RPBE run on Si (elemental silicon) [Fd-3m, cubic], periodically ordered alloy containing 1 B_Si per 8 Si lattice sites, electrically neutral P-43m cell of Si7B, tensile test along [111], fully relaxed apart from the imposed strain finished: true stress in tension at 1% strain = 1.38 GPa, true stress in tension at 2.5% strain = 3.43 GPa, true stress in tension at 5% strain = 6.66 GPa, true stress in tension at 7.5% strain = 10.5 GPa, true stress in tension at 10% strain = 14.0 GPa, true stress in tension at 12.5% strain = 17.0 GPa
rev-vdW-DF2//r2SCAN+rVV10 run on fluorinated cubic bixbyite In2O3(111) (initial bridging F density 3.4 nm⁻²) at an adsorbed HF coverage of 4.5 nm⁻², reaction HF(g) → HF(surface, split or whole), 1.78 nm² supercell (remark: not checked against measurements; a rebuilt layer, which a real surface needn't reach) finished: integral reaction energy at this coverage, averaged from zero coverage = -1.08 eV, incremental reaction energy, averaged from 3.4 per nm² up to this coverage = -1.06 eV
harmonic transition-state theory on optB88-vdW//rev-vdW-DF2 run on reaction W(N(CH3)2)2* + H* → W(N(CH3)2)* + HN(CH3)2* on W(110) (remark: the same calculation in rev-vdW-DF2 missed its lab check on barriers; no saddle was found on the path) finished: log10 k_fwd (s⁻¹ per site, unit coverages) at 200 °C = -9.3, log10 k_fwd (s⁻¹ per site, unit coverages) at 300 °C = -5.1, log10 k_fwd (s⁻¹ per site, unit coverages) at 400 °C = -2.1, log10 of the reverse rate coefficient in s⁻¹ per surface site at 300 °C, for unit coverages of the reacting species = 9.0
B2GP-PLYP-D3(BJ)//ωB97X-D3(BJ) run on gas-phase dissociative electron attachment e⁻ + InH3(NCMe) → InH2(NCMe)⁻ (as loosely held pieces) + H, NCMe: acetonitrile (remark: not checked against measurements) finished: thermochemical threshold at 0 K = 1.69 eV
r2SCAN+rVV10 run on WZ Al0.67Sc0.33N(0001) between W-terminated WN(0001) plates with no voltage across them, film thickness: 8 cation planes, alloy order: zigzag minority-cation chains, electrodes: NiAs-type WN strained to the film, interfaces: abrupt, single domain (remark: not checked against measurements) finished: out-of-plane polarization change ΔPz from the layered hexagonal phase to the film-center structure at zero field = 111.6 μC/cm2, electric displacement field at the center of the film = 114.3 μC/cm2, εzz at the film center (relative to bulk at the same in-plane lattice) = 0.6 %, average out-of-plane polar cation–anion displacement in the bulk = 0.50 Å
G₀W₀@r2SCAN + r2SCAN relaxation energies run on tetragonal ordered Ge0.25Si0.75 [P-4m2, tetragonal], C_i defect, ordered alloy (remark: a lower state may be missing; a charge may not be stable; not converged with the cell's size; not checked against measurements) finished: (0/-1) level relative to the valence band maximum = 0.97 eV
PBEsol ΔSCF on r2SCAN geometries run on orthorhombic Hf0.5Zr0.5O2 between TiN(111) electrodes with 5.6 more O per nm², O atom (bonded to 2 Hf at 2.11 to 2.27 Å and 2 Zr at 2.19 to 2.23 Å; 2.6 Å from the defect's centre; 4.1 Å into the orthorhombic Hf0.5Zr0.5O2 from the electrode's outer plane that the polarization points away from) at interstitial H (2.2 Å into the orthorhombic Hf0.5Zr0.5O2 from the electrode's outer plane that the polarization points away from) in a stack (remark: atoms' shifts narrowly missed their lab check; one small model of the interface; the oxide has a head-to-head domain wall; the oxide's binding energies are probably too high) finished: binding energy of the oxygen 1s core level from the Fermi energy, calibrated using one experimental line = 531.54 eV
transition-state theory on rev-vdW-DF2//r2SCAN+rVV10 run on TiN(111), with a full layer of O in the places of the next N, and H on one O in three, WF6 adsorbed, 0.93 nm² cell, gas at 10 Pa (remark: not checked against measurements; crowded by its periodic images; the adsorbed molecule is an ion) finished: base-10 logarithm of the equilibrium fractional coverage of the intact adsorbate at 250 °C, without reactions = -4.7